Calculated properties

clean α-Al$_{2}$O$_{3}$(0001) slab, surface Al atom (bonded to 3 O, and to Cl of the adsorbate; 0.5 Å above the adsorbate-free surface's top heavy atom) beside reacted Si2Cl6 (split into Cl5Si2 (on Al and O) and Cl (on Al)), adsorption density 0.73 nm⁻²; HSE06 ΔSCF on r2SCAN+rVV10 geometries (remark: its lab check passed, but had no case like this; other products may be lower); core-level Al 2p3/2 binding-energy shift (relative to the substrate's own line): 0.16 eV